Calculated properties

Calculations on LiBa4B3N6 [Im-3m] with DFT-r2SCAN yield a bulk modulus of 68 GPa.